Calculated properties

formula; space group; system; theory; harmonic mean of the directional hole effective masses [m_e]; strain energy [meV per atom]; mean in-plane stress σ∥ (positive = tensile) [GPa]
bismuth antimonate (BiSbO4); Cmmm; (001) biaxial strain, ε∥ = +1.6%, ε⊥ = 0; DFT-LDA; 0.695; 7.271; 4.906
ordered Ba0.5Sr0.5TiO3; P4/mmm; (110) biaxial strain, ε∥ = -3%, ε⊥ = 0; DFT (PBE); 1.134; 32.26; -14.21